Relaxed structures from a DFT study of In at the coincidence interface of Cu(111) with Al-terminated α-Al2O3(0001)

They can include metastable forms and reference structures, such as a clean host or a free molecule. Learned potentials proposed many of the starting structures, and made any amorphous part.

A periodic cell (Al32Cu94InO48), relaxed in r2SCAN with the first 29 atoms held:
175
Lattice="8.8491 2.1896 0 -6.3208 6.5688 0 0 0 25.072" pbc="T T T"
O 0.329 1.472 20.946
O -5.209 5.547 20.946
O 1.09 8.306 20.946
O -2.054 2.278 20.986
O 4.766 2.576 20.965
O 2.378 3.343 20.965
O -0.176 3.919 20.971
O -2.837 4.761 20.971
O 4.236 5.027 20.965
O 1.584 5.838 20.986
O -0.777 6.645 20.971
O -3.319 7.209 20.986
Al 1.89 1.812 21.514
Al 6.335 2.918 21.514
Al -1.263 5.108 21.515
Al 3.155 6.215 21.514
Cu -2.489 2.88 23.58
Cu 0.013 2.957 23.582
Cu -3.765 5.079 23.582
Cu 1.279 5.161 23.58
Cu -2.58 7.284 23.58
Cu -0.038 7.289 23.582
Cu 2.517 2.939 23.73
Cu 5.046 2.898 23.73
Cu 3.817 5.109 23.73
Cu 1.235 0.764 23.788
Cu 7.571 2.875 23.788
Cu 2.574 7.307 23.788
Cu -1.263 5.108 23.91
Cu -1.236 2.224 0.634
Cu 5.085 4.376 0.649
Cu -3.763 6.552 0.635
Cu 1.249 6.575 0.64
Cu 0.013 0.008 0.72
Cu 1.261 2.216 0.677
Cu 3.789 2.192 0.651
Cu 6.327 2.173 0.679
Cu -2.547 4.348 0.677
Cu 0.062 4.38 0.671
Cu 2.545 4.404 0.653
Cu -1.267 6.621 0.672
Cu 3.83 6.583 0.677
Cu 0.024 1.481 2.722
Cu 2.547 1.468 2.696
Cu 5.072 1.482 2.722
Cu -1.236 3.667 2.7
Cu 1.301 3.666 2.723
Cu 3.818 3.665 2.702
Cu 6.355 3.66 2.697
Cu -5.028 5.85 2.725
Cu -2.504 5.846 2.701
Cu 5.074 5.84 2.726
Cu 0.017 5.851 2.703
Cu 2.549 5.861 2.704
Cu 1.284 8.037 2.725
Cu 1.301 0.753 4.77
Cu -2.49 2.933 4.756
Cu 0.029 2.944 4.762
Cu 2.566 2.944 4.762
Cu 5.091 2.94 4.761
Cu 7.625 2.942 4.771
Cu -3.761 5.13 4.766
Cu -1.235 5.128 4.759
Cu 1.297 5.136 4.766
Cu 3.824 5.127 4.773
Cu -2.503 7.317 4.756
Cu 0.035 7.313 4.759
Cu 2.562 7.32 4.782
Cu 0.056 0.032 6.831
Cu -1.222 2.214 6.834
Cu 1.302 2.228 6.808
Cu 3.821 2.217 6.81
Cu 6.375 2.212 6.802
Cu -2.494 4.399 6.802
Cu 0.03 4.409 6.807
Cu 2.573 4.422 6.829
Cu 5.107 4.388 6.817
Cu -3.754 6.596 6.834
Cu -1.221 6.597 6.797
Cu 1.312 6.596 6.845
Cu 3.835 6.596 6.835
Cu 5.102 1.515 8.814
Cu 1.314 3.721 8.838
Cu 5.112 5.82 8.844
Cu -2.451 5.859 8.837
Cu 0.059 1.49 8.882
Cu 2.533 1.507 8.886
Cu -1.243 3.686 8.87
Cu 3.836 3.687 8.86
Cu 6.396 3.663 8.906
Cu 0.051 5.849 8.861
Cu -5.011 5.868 8.911
Cu 1.352 8.086 8.871
Cu 2.587 5.898 8.954
Cu 0.111 2.997 10.806
Cu -3.712 5.002 10.799
Cu 0.074 7.376 10.76
Cu 5.139 3.018 10.928
Cu 2.524 3.063 10.908
Cu 7.646 2.952 11.048
Cu -1.131 5.083 11.003
Cu 3.88 5.153 10.975
Cu 1.203 0.754 11.076
Cu -2.443 2.939 11.055
Cu 1.339 5.174 11.063
In -2.506 7.347 11.127
Cu 2.589 7.36 11.127
Cu -0.79 2.446 12.837
Cu 3.803 3.636 12.844
Cu 0.81 6.793 12.84
Cu -3.944 5.966 12.86
Al 1.256 4.352 13.642
Al 5.671 5.469 13.635
Al 2.508 8.75 13.645
Al -1.883 7.651 13.817
O 0.752 2.844 14.311
O 5.19 3.956 14.345
O -4.24 4.465 14.312
O -0.302 7.986 14.341
O -1.072 1.161 14.371
O 3.345 2.273 14.374
O -1.632 3.602 14.355
O 2.802 4.694 14.351
O 0.198 5.535 14.358
O -2.404 6.128 14.382
O -4.802 6.896 14.394
O 2.045 7.247 14.378
Al 1.871 1.83 15.31
Al 6.313 2.913 15.308
Al -1.269 5.088 15.308
Al 3.164 6.19 15.296
Al -0.644 2.547 15.629
Al 3.781 3.647 15.639
Al -3.799 5.83 15.648
Al 0.636 6.923 15.642
O 4.937 2.569 16.545
O -0.287 4.077 16.55
O 4.143 5.177 16.545
O -0.876 6.464 16.549
O 2.872 0.801 16.556
O 0.51 1.486 16.554
O 7.297 1.891 16.558
O 2.278 3.184 16.553
O 6.705 4.273 16.552
O -2.645 4.759 16.558
O 1.785 5.853 16.554
O 3.551 7.553 16.554
Al 1.258 4.375 17.47
Al 5.685 5.466 17.471
Al -1.901 7.657 17.473
Al 2.525 8.753 17.462
Al 1.894 1.824 17.914
Al 6.319 2.914 17.913
Al -1.269 5.103 17.915
Al 3.158 6.198 17.911
O -0.978 1.036 18.762
O 3.448 2.128 18.771
O 0.85 3.015 18.765
O -1.779 3.606 18.772
O 5.277 4.107 18.769
O -4.136 4.317 18.764
O 2.647 4.701 18.77
O 0.286 5.411 18.769
O -2.306 6.298 18.771
O -4.934 6.891 18.76
O 2.115 7.39 18.762
O -0.514 7.983 18.763
Al -0.636 2.553 19.805
Al 3.792 3.648 19.813
Al -3.792 5.839 19.804
Al 0.634 6.929 19.804
Al 4.431 1.099 20.043
Al 1.266 4.369 20.042
Al 5.681 5.476 20.042
Al -6.321 6.567 20.027

A slab (Al32Cu94InO48), relaxed in r2SCAN with the first 29 atoms held:
175
Lattice="8.8491 2.1896 0 -6.3208 6.5688 0 0 0 36.88" pbc="T T F"
O 0.33 1.472 13.375
O -2.054 2.278 13.415
O 4.767 2.576 13.393
O 2.378 3.343 13.393
O -0.175 3.919 13.4
O -2.837 4.761 13.4
O 4.237 5.027 13.393
O -5.208 5.547 13.375
O 1.584 5.838 13.415
O -0.777 6.645 13.4
O -3.318 7.209 13.415
O 1.09 8.306 13.375
Al 1.89 1.812 13.943
Al 6.336 2.918 13.943
Al -1.263 5.108 13.944
Al 3.155 6.215 13.943
Cu -2.489 2.88 16.008
Cu 0.013 2.957 16.011
Cu -3.764 5.079 16.011
Cu 1.28 5.161 16.008
Cu -2.579 7.284 16.008
Cu -0.038 7.289 16.011
Cu 1.235 0.764 16.216
Cu 2.517 2.939 16.158
Cu 5.047 2.898 16.158
Cu 7.571 2.875 16.216
Cu 3.818 5.109 16.158
Cu 2.575 7.307 16.216
Cu -1.263 5.108 16.338
Al -3.159 3.283 6.5
Al 1.266 4.379 6.5
Al -6.319 6.568 6.5
Al -1.895 7.663 6.5
O -1.109 1.205 6.766
O 3.316 2.299 6.766
O 0.777 2.815 6.766
O -1.56 3.643 6.767
O 5.201 3.91 6.766
O -4.268 4.489 6.766
O 2.864 4.737 6.766
O 0.155 5.583 6.767
O -2.383 6.099 6.767
O -4.72 6.927 6.766
O 2.041 7.194 6.766
O -0.297 8.021 6.766
Al 1.898 1.824 7.718
Al 6.322 2.919 7.718
Al -1.263 5.108 7.72
Al 3.162 6.203 7.718
Al -0.631 2.554 7.954
Al 3.794 3.649 7.954
Al -3.791 5.838 7.954
Al 0.633 6.933 7.954
O 2.886 0.793 8.974
O 0.511 1.485 8.972
O 7.309 1.888 8.972
O 4.935 2.58 8.975
O 2.298 3.195 8.975
O -0.276 4.077 8.976
O 6.721 4.29 8.974
O -2.649 4.77 8.976
O 4.149 5.171 8.975
O 1.775 5.863 8.974
O -0.863 6.478 8.976
O 3.561 7.573 8.972
Al -3.159 3.284 9.879
Al 1.265 4.378 9.879
Al -6.319 6.568 9.873
Al -1.894 7.663 9.879
Al 1.899 1.825 10.303
Al 6.32 2.919 10.303
Al -1.263 5.108 10.305
Al 3.163 6.201 10.303
O -0.982 1.035 11.194
O 3.445 2.126 11.203
O 0.86 3.013 11.196
O -1.775 3.619 11.204
O 5.287 4.108 11.203
O -4.139 4.317 11.196
O 2.65 4.712 11.203
O 0.284 5.409 11.204
O -2.297 6.297 11.204
O -4.931 6.902 11.194
O 2.124 7.388 11.194
O -0.51 7.995 11.196
Al -0.633 2.554 12.204
Al 3.794 3.648 12.213
Al -3.79 5.84 12.204
Al 0.634 6.931 12.204
Al -6.319 6.568 12.437
Al 4.433 1.099 12.451
Al 1.266 4.37 12.451
Al 5.683 5.477 12.451
Cu -1.249 2.212 18.146
Cu -3.774 6.538 18.143
Cu 1.236 6.561 18.141
Cu 1.249 2.201 18.184
Cu 3.777 2.177 18.158
Cu 6.316 2.161 18.184
Cu -2.558 4.337 18.183
Cu 0.047 4.366 18.184
Cu 2.533 4.392 18.159
Cu 5.072 4.361 18.159
Cu -1.28 6.606 18.188
Cu 3.816 6.569 18.185
Cu 2.529 8.754 18.233
Cu 2.522 1.439 20.214
Cu -0.001 1.456 20.246
Cu 5.049 1.458 20.244
Cu -1.261 3.644 20.227
Cu 1.278 3.638 20.241
Cu 3.793 3.636 20.22
Cu 6.331 3.636 20.215
Cu -5.049 5.823 20.244
Cu -2.527 5.819 20.224
Cu -0.005 5.827 20.224
Cu 2.522 5.836 20.218
Cu 5.051 5.815 20.241
Cu 1.258 8.01 20.243
Cu 1.261 0.714 22.3
Cu -2.529 2.902 22.291
Cu -0.002 2.912 22.294
Cu 2.529 2.9 22.292
Cu 5.055 2.91 22.292
Cu 7.581 2.904 22.298
Cu -3.792 5.089 22.297
Cu -1.266 5.095 22.305
Cu 1.26 5.098 22.296
Cu 3.782 5.093 22.291
Cu -2.535 7.277 22.284
Cu -0.007 7.279 22.296
Cu 2.524 7.283 22.305
Cu 3.79 2.165 24.345
Cu -1.264 2.174 24.358
Cu 1.256 2.172 24.354
Cu 6.311 2.168 24.354
Cu -2.531 4.36 24.363
Cu -0.005 4.365 24.37
Cu 2.519 4.357 24.359
Cu 5.046 4.365 24.352
Cu -3.798 6.544 24.36
Cu 3.788 6.55 24.362
Cu -1.277 6.554 24.368
Cu 1.255 6.556 24.37
Cu 2.521 8.744 24.368
Cu -0.007 1.438 26.436
Cu 2.521 1.43 26.397
Cu 5.047 1.431 26.431
Cu -1.263 3.625 26.428
Cu 1.25 3.617 26.425
Cu 3.786 3.613 26.405
Cu 6.312 3.627 26.394
Cu -5.07 5.812 26.425
Cu -2.54 5.812 26.434
Cu -0.009 5.825 26.423
Cu 2.523 5.81 26.414
Cu 5.054 5.82 26.419
Cu 1.253 8.015 26.432
Cu 2.483 2.894 28.449
Cu 5.07 2.854 28.443
Cu 1.232 0.682 28.472
Cu -2.516 2.932 28.454
Cu -0.02 2.884 28.527
Cu 7.588 2.889 28.498
Cu -3.806 5.098 28.508
Cu -1.265 5.086 28.471
Cu 1.235 5.081 28.464
Cu 3.826 5.076 28.452
Cu -2.527 7.25 28.487
Cu 0.007 7.259 28.51
Cu 2.514 7.279 28.485
Cu 2.499 1.464 30.345
Cu 6.226 3.7 30.336
Cu 3.814 3.496 30.403
In 2.594 5.83 30.729

A slab (Al32Cu95InO48), relaxed in r2SCAN with the first 29 atoms held:
176
Lattice="8.8491 2.1896 0 -6.3208 6.5688 0 0 0 36.88" pbc="T T F"
O 0.33 1.472 13.375
O -2.054 2.278 13.415
O 4.767 2.576 13.393
O 2.378 3.343 13.393
O -0.175 3.919 13.4
O -2.837 4.761 13.4
O 4.237 5.027 13.393
O -5.208 5.547 13.375
O 1.584 5.838 13.415
O -0.777 6.645 13.4
O -3.318 7.209 13.415
O 1.09 8.306 13.375
Al 1.89 1.812 13.943
Al 6.336 2.918 13.943
Al -1.263 5.108 13.944
Al 3.155 6.215 13.943
Cu -2.489 2.88 16.008
Cu 0.013 2.957 16.011
Cu -3.764 5.079 16.011
Cu 1.28 5.161 16.008
Cu -2.579 7.284 16.008
Cu -0.038 7.289 16.011
Cu 1.235 0.764 16.216
Cu 2.517 2.939 16.158
Cu 5.047 2.898 16.158
Cu 7.571 2.875 16.216
Cu 3.818 5.109 16.158
Cu 2.575 7.307 16.216
Cu -1.263 5.108 16.338
Al -3.159 3.284 6.501
Al 1.266 4.379 6.501
Al -6.319 6.568 6.501
Al -1.895 7.663 6.501
O -1.109 1.205 6.766
O 3.316 2.3 6.767
O 0.777 2.815 6.767
O -1.56 3.643 6.768
O 5.201 3.91 6.767
O -4.268 4.489 6.767
O 2.864 4.737 6.767
O 0.155 5.583 6.768
O -2.383 6.099 6.768
O -4.72 6.927 6.766
O 2.041 7.194 6.766
O -0.297 8.021 6.767
Al 1.898 1.824 7.718
Al 6.322 2.919 7.718
Al -1.263 5.108 7.72
Al 3.162 6.203 7.718
Al -0.631 2.554 7.955
Al 3.794 3.649 7.955
Al -3.791 5.838 7.955
Al 0.633 6.933 7.955
O 2.886 0.793 8.974
O 0.511 1.485 8.972
O 7.309 1.888 8.972
O 4.935 2.58 8.975
O 2.298 3.195 8.975
O -0.276 4.077 8.976
O 6.721 4.29 8.974
O -2.649 4.77 8.976
O 4.149 5.171 8.975
O 1.775 5.863 8.974
O -0.863 6.478 8.976
O 3.561 7.573 8.972
Al -3.159 3.284 9.879
Al 1.265 4.378 9.879
Al -6.319 6.568 9.873
Al -1.894 7.663 9.879
Al 1.899 1.825 10.304
Al 6.32 2.919 10.304
Al -1.263 5.109 10.306
Al 3.162 6.201 10.304
O -0.982 1.035 11.194
O 3.445 2.126 11.204
O 0.86 3.013 11.196
O -1.775 3.619 11.205
O 5.287 4.108 11.204
O -4.139 4.318 11.196
O 2.65 4.712 11.204
O 0.284 5.409 11.205
O -2.297 6.297 11.205
O -4.931 6.902 11.194
O 2.124 7.389 11.194
O -0.51 7.995 11.196
Al -0.633 2.554 12.204
Al 3.794 3.649 12.214
Al -3.79 5.84 12.204
Al 0.634 6.931 12.204
Al -6.319 6.568 12.437
Al 4.432 1.099 12.452
Al 1.266 4.37 12.451
Al 5.683 5.476 12.452
Cu -1.249 2.213 18.143
Cu -3.774 6.538 18.142
Cu 1.234 6.562 18.142
Cu 1.248 2.202 18.185
Cu 3.778 2.178 18.159
Cu 6.316 2.162 18.185
Cu -2.558 4.337 18.186
Cu 0.047 4.368 18.187
Cu 2.532 4.391 18.159
Cu 5.071 4.363 18.16
Cu -1.28 6.608 18.188
Cu 3.816 6.57 18.186
Cu 2.529 8.754 18.235
Cu 2.523 1.437 20.212
Cu -0.002 1.459 20.247
Cu 5.048 1.459 20.244
Cu -1.261 3.644 20.229
Cu 1.275 3.638 20.245
Cu 3.791 3.638 20.219
Cu 6.332 3.64 20.213
Cu -5.049 5.823 20.246
Cu -2.528 5.82 20.228
Cu -0.009 5.829 20.23
Cu 2.519 5.836 20.213
Cu 5.049 5.816 20.244
Cu 1.255 8.011 20.246
Cu 1.263 0.716 22.3
Cu -2.529 2.907 22.294
Cu -0.005 2.913 22.303
Cu 2.529 2.895 22.287
Cu 5.056 2.914 22.287
Cu 7.578 2.909 22.3
Cu -3.792 5.09 22.304
Cu -1.27 5.094 22.317
Cu 1.254 5.098 22.294
Cu 3.776 5.094 22.286
Cu -2.534 7.278 22.293
Cu -0.012 7.282 22.303
Cu 2.521 7.28 22.3
Cu 3.796 2.17 24.343
Cu 2.511 4.351 24.343
Cu 5.041 4.374 24.343
Cu -1.272 2.181 24.366
Cu 1.257 2.177 24.357
Cu 6.306 2.172 24.357
Cu -2.535 4.361 24.39
Cu -0.01 4.365 24.39
Cu -3.796 6.546 24.365
Cu -1.276 6.549 24.39
Cu 1.247 6.549 24.365
Cu 3.786 6.547 24.356
Cu 2.519 8.741 24.354
Cu -0.006 1.442 26.409
Cu 2.534 1.443 26.391
Cu 5.044 1.429 26.445
Cu 1.248 3.628 26.444
Cu 3.781 3.625 26.39
Cu 6.294 3.637 26.391
Cu -5.067 5.807 26.407
Cu 2.514 5.796 26.389
Cu 5.05 5.817 26.445
Cu 1.245 8.007 26.408
Cu -1.278 3.618 26.467
Cu -2.546 5.821 26.466
Cu -0.003 5.817 26.466
Cu 1.266 0.698 28.413
Cu 2.5 2.908 28.444
Cu 5.036 2.868 28.444
Cu 7.569 2.905 28.413
Cu 3.803 5.085 28.443
Cu 2.507 7.259 28.41
Cu -0.01 2.889 28.529
Cu -3.808 5.079 28.529
Cu -1.277 5.081 28.495
Cu 1.252 5.087 28.547
Cu -0.012 7.273 28.529
Cu -2.536 2.887 28.55
Cu -2.547 7.267 28.55
Cu 2.272 1.562 30.39
Cu 6.318 3.348 30.388
Cu 3.779 3.621 30.373
Cu 2.744 5.953 30.387
In 2.519 8.725 30.711

A slab (Al32Cu94InO48), relaxed in r2SCAN with the first 29 atoms held:
175
Lattice="8.8491 2.1896 0 -6.3208 6.5688 0 0 0 36.88" pbc="T T F"
O 0.33 1.472 13.375
O -2.054 2.278 13.415
O 4.767 2.576 13.393
O 2.378 3.343 13.393
O -0.175 3.919 13.4
O -2.837 4.761 13.4
O 4.237 5.027 13.393
O -5.208 5.547 13.375
O 1.584 5.838 13.415
O -0.777 6.645 13.4
O -3.318 7.209 13.415
O 1.09 8.306 13.375
Al 1.89 1.812 13.943
Al 6.336 2.918 13.943
Al -1.263 5.108 13.944
Al 3.155 6.215 13.943
Cu -2.489 2.88 16.008
Cu 0.013 2.957 16.011
Cu -3.764 5.079 16.011
Cu 1.28 5.161 16.008
Cu -2.579 7.284 16.008
Cu -0.038 7.289 16.011
Cu 1.235 0.764 16.216
Cu 2.517 2.939 16.158
Cu 5.047 2.898 16.158
Cu 7.571 2.875 16.216
Cu 3.818 5.109 16.158
Cu 2.575 7.307 16.216
Cu -1.263 5.108 16.338
Al -3.159 3.283 6.499
Al 1.266 4.379 6.499
Al -6.319 6.568 6.499
Al -1.895 7.663 6.499
O -1.109 1.205 6.764
O 3.316 2.299 6.765
O 0.777 2.816 6.765
O -1.56 3.643 6.766
O 5.201 3.909 6.765
O -4.268 4.489 6.765
O 2.864 4.737 6.765
O 0.155 5.583 6.766
O -2.383 6.099 6.766
O -4.721 6.927 6.764
O 2.041 7.194 6.764
O -0.297 8.021 6.765
Al 1.898 1.824 7.716
Al 6.322 2.919 7.716
Al -1.263 5.108 7.719
Al 3.162 6.203 7.716
Al -0.631 2.554 7.953
Al 3.794 3.649 7.953
Al -3.791 5.838 7.953
Al 0.633 6.933 7.953
O 2.886 0.793 8.973
O 0.511 1.485 8.97
O 7.309 1.888 8.97
O 4.935 2.58 8.973
O 2.298 3.195 8.973
O -0.276 4.077 8.975
O 6.721 4.29 8.973
O -2.649 4.77 8.974
O 4.149 5.171 8.973
O 1.775 5.863 8.973
O -0.863 6.478 8.975
O 3.561 7.573 8.97
Al -3.159 3.284 9.878
Al 1.265 4.378 9.878
Al -6.319 6.568 9.872
Al -1.894 7.663 9.878
Al 1.899 1.825 10.302
Al 6.321 2.919 10.302
Al -1.263 5.108 10.305
Al 3.162 6.201 10.302
O -0.982 1.035 11.193
O 3.445 2.126 11.203
O 0.86 3.013 11.195
O -1.775 3.619 11.204
O 5.287 4.108 11.203
O -4.139 4.317 11.195
O 2.65 4.712 11.203
O 0.284 5.409 11.204
O -2.297 6.297 11.204
O -4.931 6.902 11.193
O 2.124 7.388 11.193
O -0.51 7.995 11.195
Al -0.633 2.554 12.204
Al 3.794 3.649 12.213
Al -3.79 5.84 12.204
Al 0.634 6.931 12.204
Al -6.319 6.568 12.437
Al 4.433 1.099 12.451
Al 1.266 4.37 12.451
Al 5.683 5.476 12.451
Cu -1.25 2.212 18.143
Cu -3.775 6.537 18.142
Cu 1.234 6.561 18.143
Cu 1.247 2.201 18.186
Cu 3.777 2.178 18.157
Cu 6.315 2.161 18.185
Cu -2.557 4.337 18.185
Cu 0.047 4.367 18.186
Cu 2.531 4.391 18.158
Cu 5.07 4.362 18.158
Cu -1.281 6.606 18.188
Cu 3.815 6.57 18.185
Cu 2.528 8.753 18.234
Cu 2.523 1.438 20.213
Cu -0.004 1.456 20.247
Cu 5.047 1.458 20.243
Cu -1.262 3.643 20.227
Cu 1.275 3.638 20.242
Cu 3.791 3.637 20.219
Cu 6.329 3.638 20.214
Cu -5.05 5.824 20.246
Cu -2.528 5.82 20.226
Cu -0.009 5.829 20.227
Cu 2.52 5.835 20.214
Cu 5.049 5.815 20.241
Cu 1.256 8.011 20.245
Cu 1.259 0.714 22.302
Cu -2.529 2.904 22.291
Cu -0.004 2.91 22.299
Cu 2.526 2.896 22.288
Cu 5.053 2.91 22.289
Cu 7.578 2.903 22.303
Cu -3.793 5.088 22.299
Cu -1.27 5.093 22.309
Cu 1.254 5.097 22.291
Cu 3.779 5.093 22.288
Cu -2.537 7.276 22.29
Cu -0.013 7.28 22.299
Cu 2.522 7.28 22.302
Cu 3.788 2.166 24.345
Cu 2.513 4.356 24.345
Cu 5.046 4.366 24.346
Cu -1.268 2.174 24.362
Cu 1.253 2.174 24.36
Cu 6.307 2.167 24.36
Cu -2.535 4.357 24.377
Cu -0.011 4.363 24.375
Cu -3.802 6.542 24.362
Cu -1.279 6.547 24.376
Cu 3.787 6.547 24.36
Cu 1.248 6.552 24.361
Cu 2.518 8.738 24.369
Cu -0.01 1.439 26.427
Cu 2.518 1.431 26.396
Cu 5.04 1.418 26.431
Cu 1.239 3.633 26.43
Cu 3.78 3.624 26.389
Cu 6.31 3.627 26.396
Cu -5.067 5.808 26.428
Cu -2.543 5.805 26.45
Cu -0.02 5.819 26.448
Cu 2.511 5.813 26.396
Cu 5.059 5.818 26.432
Cu 1.246 8.003 26.428
Cu -1.269 3.627 26.452
Cu 2.487 2.907 28.423
Cu 5.041 2.855 28.422
Cu 3.808 5.092 28.425
Cu 1.234 0.68 28.475
Cu 0.007 2.837 28.537
Cu -2.54 2.864 28.495
Cu 7.594 2.883 28.476
Cu -3.86 5.086 28.534
Cu 1.266 5.091 28.488
Cu -2.565 7.278 28.496
Cu 0.019 7.31 28.536
Cu 2.507 7.287 28.48
In -1.28 5.077 29.141
Cu 2.487 1.551 30.346
Cu 6.213 3.54 30.346
Cu 2.616 5.752 30.345
Cu 3.78 3.614 30.366
